First-principles data

DFT-PBEsol predicts that the (100) face of CeCu2Ge2 (I4/mmm, no. 139) (6.2 Å film) has an average distance from each atom to its closest neighbor of 2.532 Å, a film thickness measured between the outermost atomic centers of 4.392 Å and a min. internuclear distance of 2.374 Å.

DFT-PBE predicts that the (110) surface of chalcopyrite MgSiN2 (I-42d) (8.2 Å film) has an average distance from each atom to its closest neighbor of 1.799 Å, a film thickness measured between the outermost atomic centers of 6.945 Å and a min. internuclear distance of 1.645 Å.

DFT-PBEsol predicts that the (001) surface of α-cristobalite GeO2 (P41212) (7.3 Å film) has a valence band maximum below the vacuum level of 8.1 eV.

Stillinger-Weber (force field) gives Hg4ZnTe5 (Imm2) (remark: without LO-TO splitting) a highest Γ-point phonon frequency of 257 cm-1.